Simulation summary

| Formula | Symmetry | Method | Result |
|---|---|---|---|
| CoGa3 | Cmcm | r2SCAN | d ln μ/d ln V of the magnetic moment μ 2.31; bulk modulus of elasticity 107 GPa |
| Al₂HfNb₂ | P4/mbm | r2SCAN | n(Hf 5d) per atom summed over filled states 2.9; Hf 5d-band center vs. E_F (occupied states) -1.48 eV; n(Nb 4d) per atom summed over filled states 4.4; Nb 4d-band center vs. E_F (occupied states) -1.55 eV; n(Al 3p) per atom summed over filled states 2.2; Al 3p-band center vs. E_F (occupied states) -2.39 eV |